* CaMg3B16 in Pm: r2SCAN average distance from Mg to its 11 nearest neighbors 2.625 Å, average distance from Ca to its 11 nearest neighbors 2.676 Å
* Cd1 Hf4 Mg3 Pt6 in Pm, no. 6: r2SCAN average distance from Mg to its 11 nearest neighbors 2.965 Å, average distance from Cd to its 11 nearest neighbors 2.958 Å